First-principles data

monoclinic Al1 Cl8 Fe2 [C2/m]; r2SCAN+U+rVV10; nearest neighbours (Fe–Cl): 2.16 Å; nearest neighbours (Al–Cl): 2.31 Å
KNa4F5 [C2/m]; r²SCAN; hole mass (along b): 8.7 m_e; hole mass (at 4° from a): 9.6 m_e; hole mass (at 4° from the normal to the ab plane): 12 m_e
trigonal Na2 O8 P2 U1 [P-3]; r2SCAN+U; magnetisation: 0.12 T
LaAg8In3 [P3m1]; r²SCAN; mean interband ε2 from 800 to 2500 nm: 77
triclinic Cu1 O24 P6 Sn2 Ti3 [P1]; r2SCAN+U; sizes of spin moments (with spin-orbit coupling, Cu): 0.78 μB; net spin moment (with spin-orbit coupling): 1.00 μB per formula unit
triclinic F5 O7 V4 [P1]; r2SCAN+U shifted to the HSE06 gap; refractive index at 589 nm (at 30° from c): 2.09; refractive index at 589 nm (at 44° from b): 2.19; refractive index at 589 nm (at 25° from a): 2.40
orthorhombic C2 Ca1 Mn2 [Fddd]; r²SCAN; states at the Fermi level: 0.48 per eV per atom
trigonal In3 Pd4 Sc2 [P-3m1]; r²SCAN; electrons per atom (filled shells, In 5p): 2.3; band centre from the Fermi level (filled shells, In 5p): -3.17 eV
monoclinic Fe1 Ir1 [Cm]; r²SCAN; elastic constant (C11): 411 GPa; elastic constant (C12): 156 GPa; elastic constant (C13): 164 GPa; elastic constant (C22): 376 GPa; elastic constant (C23): 161 GPa; elastic constant (C33): 379 GPa
triclinic Ag2 Cl8 Na1 Rh1 [P-1]; HSE; calculated least direct gap: 1.49 eV
monoclinic C₅H₅CdCl₃N₄ [P2₁/c]; r2SCAN+rVV10; nearest neighbours (N–H): 1.03 Å; nearest neighbours (C–H): 1.08 Å; nearest neighbours (C–N): 1.31 Å; nearest neighbours (H–Cl): 2.15 Å; nearest neighbours (Cd–Cl): 2.60 Å
rhombohedral Ba1 Ga1 Ir1 Ni1 [R3m]; r²SCAN; mean Bader basin volume (Ba): 28.5 Å³; mean Bader basin volume (Ni): 16.1 Å³; mean Bader basin volume (Ir): 27.6 Å³; mean Bader basin volume (Ga): 16.8 Å³